formula, system, theory, remark, mean bond distance between the hafnium atom and its first neighbours [Å], shift of Hf away from its nominal lattice site [Å], average bond length of the replaced host atom before doping [Å]
"Hf-substituted 2H-MoSe2 (P63/mmc, 4.17% of Mo replaced, N_Hf = 6.7×10²⁰ cm⁻³)", "bulk layered crystal, neutral dopants (q = 0) in a periodic array, cell vectors fixed at the undoped r2SCAN+rVV10 lattice, site symmetry -6m2", r2SCAN+rVV10, not checked against measurements, 2.612, 0.00, 2.530